Simulation summary

Q: What does HSE06+D3(BJ) give for a neutral Te vacancy (VTe) in trigonal Hf3S5Te in No. 157 (54-atom supercell, referenced to the pure elements) (remark: doubtful: it includes the strain energy of another functional's geometry)?
A: The formation energy is 3.35 eV.

Task: estimate the r²SCAN result for NbMo2N3 in P6322.
Answer: density of states within about 0.4 eV of the Fermi level 0.441 states/eV per atom

Q: What does HSE give for monoclinic Al6PAs5 in No. 5?
A: The computed smallest direct gap is 2.095 eV and the hole mass (harmonic mean over directions) is 0.270 m_e.

Q: What does r²SCAN give for the (001) surface of CoNi in C2/m (11.3 Å film) (remark: doubtful: it includes the strain energy of another functional's geometry)?
A: The surface energy is 2.41 J/m².